{"compound": "monoclinic Zn2MnTeO6", "space_group": "#15", "system": "at 300 K", "method": "r²SCAN+U", "50% thermal conductivity accumulation frequency at 100 nm grain size [cm⁻¹]": 67, "90% thermal conductivity accumulation frequency at 100 nm grain size [cm⁻¹]": 171}
{"compound": "inverse spinel nickel manganite", "space_group": "#74", "system": "at 600 K", "method": "r²SCAN+U", "50% thermal conductivity accumulation frequency at 100 nm grain size [cm⁻¹]": 96, "90% thermal conductivity accumulation frequency at 100 nm grain size [cm⁻¹]": 309}
{"compound": "orthorhombic FeAlO3", "system": "at 300 K", "method": "r²SCAN+U", "50% thermal conductivity accumulation frequency at 100 nm grain size [cm⁻¹]": 99, "90% thermal conductivity accumulation frequency at 100 nm grain size [cm⁻¹]": 236}
{"compound": "monoclinic PtP2S6", "space_group": "#5", "system": "at 600 K", "method": "r²SCAN+rVV10", "50% thermal conductivity accumulation frequency at 100 nm grain size [cm⁻¹]": 54, "90% thermal conductivity accumulation frequency at 100 nm grain size [cm⁻¹]": 97}
{"compound": "trigonal BaCaAg2P2", "space_group": "#164", "system": "at 300 K", "method": "r²SCAN", "50% thermal conductivity accumulation frequency at 100 nm grain size [cm⁻¹]": 67, "90% thermal conductivity accumulation frequency at 100 nm grain size [cm⁻¹]": 141}
{"compound": "monoclinic Na2PdP2O7", "space_group": "#15", "system": "at 300 K", "method": "r²SCAN", "50% thermal conductivity accumulation frequency at 100 nm grain size [cm⁻¹]": 52, "90% thermal conductivity accumulation frequency at 100 nm grain size [cm⁻¹]": 212}
{"compound": "orthorhombic MgIrO4", "space_group": "#30", "system": "at 600 K", "method": "r²SCAN", "50% thermal conductivity accumulation frequency at 100 nm grain size [cm⁻¹]": 100, "90% thermal conductivity accumulation frequency at 100 nm grain size [cm⁻¹]": 226}
{"compound": "monoclinic Na5TaO5", "space_group": "#15", "system": "at 600 K", "method": "r²SCAN", "50% thermal conductivity accumulation frequency at 100 nm grain size [cm⁻¹]": 62, "90% thermal conductivity accumulation frequency at 100 nm grain size [cm⁻¹]": 391}
{"compound": "monoclinic MnSc2Se4", "space_group": "#12", "system": "at 300 K", "method": "r²SCAN", "50% thermal conductivity accumulation frequency at 100 nm grain size [cm⁻¹]": 70, "90% thermal conductivity accumulation frequency at 100 nm grain size [cm⁻¹]": 203}
{"compound": "cubic WFeSi", "space_group": "#216", "system": "at 300 K", "method": "r²SCAN", "50% thermal conductivity accumulation frequency at 100 nm grain size [cm⁻¹]": 122, "90% thermal conductivity accumulation frequency at 100 nm grain size [cm⁻¹]": 331}
{"compound": "GeTa2O6", "space_group": "Cc", "system": "at 600 K", "method": "r²SCAN", "50% thermal conductivity accumulation frequency at 100 nm grain size [cm⁻¹]": 60, "90% thermal conductivity accumulation frequency at 100 nm grain size [cm⁻¹]": 322}
{"compound": "NiU2O6", "space_group": "P321", "system": "at 300 K", "method": "r²SCAN+U", "50% thermal conductivity accumulation frequency at 100 nm grain size [cm⁻¹]": 58, "90% thermal conductivity accumulation frequency at 100 nm grain size [cm⁻¹]": 144}
{"compound": "cubic MgMo2O4", "space_group": "#227", "system": "at 600 K", "method": "r²SCAN+U", "50% thermal conductivity accumulation frequency at 100 nm grain size [cm⁻¹]": 88, "90% thermal conductivity accumulation frequency at 100 nm grain size [cm⁻¹]": 198}
{"compound": "rhombohedral GaCr3HfSe8", "space_group": "#160", "system": "at 300 K", "method": "r²SCAN", "50% thermal conductivity accumulation frequency at 100 nm grain size [cm⁻¹]": 47, "90% thermal conductivity accumulation frequency at 100 nm grain size [cm⁻¹]": 109}
{"compound": "rhombohedral Zn3InAlO6", "space_group": "#160", "system": "at 300 K", "method": "r²SCAN", "50% thermal conductivity accumulation frequency at 100 nm grain size [cm⁻¹]": 105, "90% thermal conductivity accumulation frequency at 100 nm grain size [cm⁻¹]": 273}
{"compound": "orthorhombic BaZnCl4", "space_group": "#60", "system": "at 300 K", "method": "r²SCAN+rVV10", "50% thermal conductivity accumulation frequency at 100 nm grain size [cm⁻¹]": 33, "90% thermal conductivity accumulation frequency at 100 nm grain size [cm⁻¹]": 99}
{"compound": "rhombohedral cadmium phosphite", "space_group": "#148", "system": "at 300 K", "method": "r²SCAN", "50% thermal conductivity accumulation frequency at 100 nm grain size [cm⁻¹]": 43, "90% thermal conductivity accumulation frequency at 100 nm grain size [cm⁻¹]": 113}
{"compound": "orthorhombic Zn3CoO4", "space_group": "#31", "system": "at 300 K", "method": "r²SCAN+U", "50% thermal conductivity accumulation frequency at 100 nm grain size [cm⁻¹]": 104, "90% thermal conductivity accumulation frequency at 100 nm grain size [cm⁻¹]": 194}
{"compound": "stibivanite-2O (VSb2O5)", "system": "at 600 K", "method": "r²SCAN+U", "50% thermal conductivity accumulation frequency at 100 nm grain size [cm⁻¹]": 58, "90% thermal conductivity accumulation frequency at 100 nm grain size [cm⁻¹]": 380}
{"compound": "monoclinic InTeBr", "space_group": "#14", "system": "at 300 K", "method": "r²SCAN+rVV10", "50% thermal conductivity accumulation frequency at 100 nm grain size [cm⁻¹]": 26, "90% thermal conductivity accumulation frequency at 100 nm grain size [cm⁻¹]": 69}
{"compound": "BP3N6", "space_group": "P21/c", "system": "at 600 K", "method": "r²SCAN", "50% thermal conductivity accumulation frequency at 100 nm grain size [cm⁻¹]": 170, "90% thermal conductivity accumulation frequency at 100 nm grain size [cm⁻¹]": 398}
{"compound": "triclinic MgAl2TeSe3", "space_group": "#1", "system": "at 600 K", "method": "r²SCAN+rVV10", "50% thermal conductivity accumulation frequency at 100 nm grain size [cm⁻¹]": 47, "90% thermal conductivity accumulation frequency at 100 nm grain size [cm⁻¹]": 105}
{"compound": "orthorhombic Er(SeO3)Cl", "space_group": "#62", "system": "at 600 K", "method": "r²SCAN", "50% thermal conductivity accumulation frequency at 100 nm grain size [cm⁻¹]": 47, "90% thermal conductivity accumulation frequency at 100 nm grain size [cm⁻¹]": 203}
{"compound": "Ba5Se4S", "space_group": "Immm", "system": "at 300 K", "method": "r²SCAN+rVV10", "50% thermal conductivity accumulation frequency at 100 nm grain size [cm⁻¹]": 59, "90% thermal conductivity accumulation frequency at 100 nm grain size [cm⁻¹]": 97}
{"compound": "SrLaAl3O7", "space_group": "Cmm2", "system": "at 600 K", "method": "r²SCAN", "50% thermal conductivity accumulation frequency at 100 nm grain size [cm⁻¹]": 66, "90% thermal conductivity accumulation frequency at 100 nm grain size [cm⁻¹]": 442}
{"compound": "orthorhombic BaAu2SnS4", "space_group": "#23", "system": "at 600 K", "method": "r²SCAN+rVV10", "50% thermal conductivity accumulation frequency at 100 nm grain size [cm⁻¹]": 30, "90% thermal conductivity accumulation frequency at 100 nm grain size [cm⁻¹]": 79}
{"compound": "delafossite SmCuO2", "system": "at 300 K", "method": "r²SCAN", "50% thermal conductivity accumulation frequency at 100 nm grain size [cm⁻¹]": 61, "90% thermal conductivity accumulation frequency at 100 nm grain size [cm⁻¹]": 168}
{"compound": "monoclinic Zn4MnOS4", "space_group": "#8", "system": "at 300 K", "method": "r²SCAN", "50% thermal conductivity accumulation frequency at 100 nm grain size [cm⁻¹]": 62, "90% thermal conductivity accumulation frequency at 100 nm grain size [cm⁻¹]": 140}
{"compound": "Na2Cr2TiS6", "space_group": "C2/m", "system": "at 300 K", "method": "r²SCAN", "50% thermal conductivity accumulation frequency at 100 nm grain size [cm⁻¹]": 80, "90% thermal conductivity accumulation frequency at 100 nm grain size [cm⁻¹]": 202}
{"compound": "Mg4TiN4", "space_group": "P-1", "system": "at 600 K", "method": "r²SCAN", "50% thermal conductivity accumulation frequency at 100 nm grain size [cm⁻¹]": 127, "90% thermal conductivity accumulation frequency at 100 nm grain size [cm⁻¹]": 303}
{"compound": "SrLa2Se4", "space_group": "I-42d", "system": "at 300 K", "method": "r²SCAN+rVV10", "50% thermal conductivity accumulation frequency at 100 nm grain size [cm⁻¹]": 55, "90% thermal conductivity accumulation frequency at 100 nm grain size [cm⁻¹]": 137}
{"compound": "tetragonal AgCuZnSiTe4", "space_group": "#82", "system": "at 300 K", "method": "r²SCAN+rVV10", "50% thermal conductivity accumulation frequency at 100 nm grain size [cm⁻¹]": 39, "90% thermal conductivity accumulation frequency at 100 nm grain size [cm⁻¹]": 94}